According to DFT (PBEsol), the NiAs-type CuSn (10-10) surface (slab thickness = 7.1 Å) has a surface energy per unit area of 1.00 J/m2.

At the DFT (PBEsol) level, tetragonal sodium iron arsenide (NaFeAs) [No. 129] shows a lattice parameter a of 3.867 Å and a cell parameter along the c axis of 6.846 Å. When NaFeAs (P4/nmm) is measured, a = 3.945, c = 6.997 Å (tetragonal, above structural transition at 52 K).

At the vdW-DF-cx level, the MnP-type nickel monosilicide (001) surface (slab thickness = 8.3 Å) (remark: doubtful: it includes the strain energy of another functional's geometry) shows a surface energy per unit area of 2.33 J/m2.

According to r2SCAN meta-GGA, the trigonal LiSbTe2 (10-10) surface [No. 164] (slab thickness = 3.7 Å) (remark: doubtful: it includes the strain energy of another functional's geometry) has a surface energy per unit area of 0.43 J/m2.

According to DFT-LDA, a Bi_Te center (site 5 of 6) in a sheet of InSb3Te6 (1 of 12 replaced) (remark: doubtful: it includes the strain energy of another functional's geometry) has a substitution energy E_sub of 0.63 eV.

At the DFT-LDA level, the (11-20) surface plane of rhombohedral lithium indate (LiInO2) [No. 166] (slab thickness = 6.4 Å) shows an ionisation energy of 5.91 eV.

According to DFT (PBE), a 2D sheet of Sb4P3I3 has a mean distance to the closest neighbouring atom of 2.747 Å, a height difference Δz between the highest and lowest atoms of 6.489 Å, a lattice parameter a of 4.092 Å, a b of 9.549 Å and a Sb–neighbour distance averaged over the 3 closest atoms of 2.712 Å.

At the r2SCAN meta-GGA level, a neutral Rh-on-Na antisite in Na2LiRh3O6 [C2/m] (36-atom cell) shows a mean radial shift ⟨Δr⟩ of the defect's first neighbours (negative if inward) of -0.013 Å and a largest displacement magnitude among host-lattice atoms of 0.101 Å.

According to DFT (PBEsol), rhombohedral GaAlY2O6 [No. 146] has a static dielectric constant ε_0 of 25.2.

According to DFT (PBE), a neutral V_O center (4-fold site) in trigonal ZnHgO2 [No. 156] (cell size N_atoms = 36) has a mean radial shift ⟨Δr⟩ of the defect's first neighbours (negative if inward) of 0.047 Å and a largest displacement magnitude among host-lattice atoms of 0.596 Å.

According to B3LYP, AsPS3 [P21/c] has a theoretical maximum gap around the Fermi energy of 3.002 eV and a theoretical gap between the highest occupied and lowest unoccupied levels of 3.002 eV.

According to r2SCAN meta-GGA, a Hg_Ag center in orthorhombic AgPdMg2 [No. 65] (doped at 1 in 8, biaxially strained by +1.2% in the (110) plane) has a substitution energy E_sub of -0.16 eV.

According to r2SCAN meta-GGA, a Nb_Hf center (site 1 of 2) in orthorhombic TiHf3N4 [No. 47] (1 of 12 replaced) has a lattice parameter a of 3.154 Å, a b of 4.449 Å, a cell parameter along the c axis of 6.296 Å, an average distance from the impurity site to the 6 nearest atoms of 2.265 Å and a volumetric strain based on volume per atom of -0.377 %.

According to DFT (PBEsol), a neutral V_O center (site 1 of 4) in orthorhombic Sn2GeSiO8 [No. 35] (cell size N_atoms = 24) has a mean radial shift ⟨Δr⟩ of the defect's first neighbours (negative if inward) of -0.141 Å and a largest displacement magnitude among host-lattice atoms of 0.501 Å.

At the vdW-DF level, a Sn_Ga center in rhombohedral copper thiogallate (CuGaS2) [No. 166] (1 of 7 replaced) shows an electronic DOS in a window of about ±0.4 eV centered on the Fermi energy of 0.331 states/eV per atom.

At the DFT (PBEsol) level, cubic Cd4SeS3 [No. 215] shows a V/N of 25.6 Å³ per atom.

At the DFT-LDA level, MgZnCl4 [C2/m] (remark: doubtful) shows a hole conductivity effective mass (directional harmonic mean) of 1.286 m0.

At the DFT-LDA level, orthorhombic Ni5Co4Fe2Mn [No. 47] shows an electronic DOS in a window of about ±0.4 eV centered on the Fermi energy of 1.212 states/eV per atom, a spin polarization near E_F of -6.82 % and a maximum local spin moment of 2.576 μB.

According to r2SCAN meta-GGA, orthorhombic NbTa3C3Si [No. 71] has a lattice parameter a of 4.647 Å, a b of 4.685 Å and a cell parameter along the c axis of 9.247 Å.

According to MACE-MPA-0 (machine-learned potential), Ga substituting for Si (next to 1 Co, 6 Ni and 6 Si) in CoNi3Si4 [R3] (1 in 16) has a substitution energy E_sub of 0.10 eV.

According to PBE+D3(BJ), a 2D sheet of trigonal PtSSe [No. 164] (2-layer) has an E_vac − E_CBM of 4.30 eV.

According to DFT (PBEsol), the bcc indium metal (110) surface (slab thickness = 13.1 Å) has a surface energy per unit area of 0.46 J/m2. Experimentally, In (I4/mmm) has a mean surface energy of 0.674 J/m² (high temperature, near melting point).

According to r2SCAN meta-GGA, a neutral As_Sn center (next to 6 As) in cubic Sn4As3P [No. 221] (32-atom cell, μ_i = μ_i(pure element)) (remark: doubtful) has an energy of formation of 0.44 eV.

At the HSE06@PBE level, a (11-20) surface slab of Al2Ga3Sb5 (~9 Å slab cut parallel to {110} of the cubic parent structure, with P occupying the outermost Sb sites) shows an E_vac − E_CBM of 4.30 eV.

According to r2SCAN meta-GGA, the trigonal AlGaP2 (11-20) surface [No. 156] (slab thickness = 3.8 Å) has a surface energy per unit area of 0.73 J/m2.

According to DFT (PBE), zinc blende gallium monoarsenide [No. 216] has a lattice parameter a of 5.749 Å, a mass density of 5.057 g cm⁻³, a mean distance to the closest neighbouring atom of 2.489 Å and an As–neighbour distance averaged over the 4 closest atoms of 2.489 Å. Experimentally, it has a = 5.653 Å (zincblende, table headed low temperature) and a density of 5.36 g/cm³ (zincblende).

At the PET-OMAD-S (machine-learned potential) level, a neutral V_Si center (site 6 of 6) in monoclinic NiTi7Si8 [No. 8] (32-atom cell, μ_i = μ_i(pure element)) shows an energy of formation of 2.24 eV.

At the DFT-LDA level, the tetragonal Al4CuTi (100) surface [No. 129] (slab thickness = 4.0 Å) (remark: doubtful: it includes the strain energy of another functional's geometry) shows a surface energy per unit area of 1.20 J/m2.

At the DFT (PBEsol) level, a neutral V_Ge center (site 4 of 4) in triclinic SiGe [No. 1] (cell size N_atoms = 32) shows a mean radial shift ⟨Δr⟩ of the defect's first neighbours (negative if inward) of -0.387 Å and a largest displacement magnitude among host-lattice atoms of 0.582 Å.

According to DFT (PBE), the (010) surface plane of orthorhombic titanium orthosilicate (TiSiO4) [No. 65] (slab thickness = 9.6 Å) has an E_vac − E_CBM of 6.77 eV.

At the HSE06 hybrid DFT level, a 2D sheet of rhombohedral Sn2GeSe6 [No. 148] (3-layer) shows a theoretical lowest direct bandgap of 1.161 eV.

At the DFT (PBE) level, a Sc_Ta center in orthorhombic Al4TaTi [No. 38] (1 of 6 replaced) shows an electronic DOS in a window of about ±0.4 eV centered on the Fermi energy of 0.439 states/eV per atom.